DFT results

[r2SCAN] BaSr3Mg2As4 (Cm): mean high-frequency relative permittivity = 7.610, n_avg (long-wavelength limit, mean over directions) = 2.759
[rVV10] ZrSn2S4Se2 (P3m1), at 1 GPa: min. optical phonon freq. at Γ (imag. as negative) = 24.92 cm-1
[PET-OMat-S (machine-learned potential)] ZrNbAs2 (P-6m2, no. 187): c44 = 111.6 GPa, ν_H = 0.300, speed of sound (longitudinal, polycrystalline) = 5.403 km s⁻¹, speed of sound (shear waves, polycrystal) = 2.887 km s⁻¹, θ_D^el = 356.6 K
[r2SCAN-L] Mg2PtAl (P6_3/mmc, no. 194): formation enthalpy = -0.7 eV per atom
[MS-PBEl] In2STe2 (I4_1md, no. 109): formation enthalpy = -0.4 eV per atom
[PBEsol] WPt (Amm2, no. 38): volume per atom = 15 Å³/atom
[LDA] Cd5SSe3Te (R3m), -1.2% uniaxial strain along [11-20]: strain energy = 0.455 meV per atom, σ (uniaxial, tension positive) = -0.454 GPa
[HSE06] V2Os (P-3m1, no. 164): formation enthalpy = -0.5 eV per atom